Computed values

PBE+D3(BJ) predicts that Hf2Zr2Se5Te3 (space group No. 6) has an a of 9.084 Å, a cell length b of 3.766 Å, a cell length c of 9.094 Å, a theoretical density of 7.035 g/cm³, a mean nearest-neighbor separation of 2.716 Å and a β angle of the conventional unit cell of 92.12 deg.

PBE predicts that the (110) surface of calcium zinc oxide (Ca4ZnO5) (space group No. 87) (5.3 Å thick) has a mean nearest-neighbor separation of 2.148 Å, a z_max − z_min of the slab's atomic positions of 3.938 Å and a minimum interatomic distance of 2.035 Å.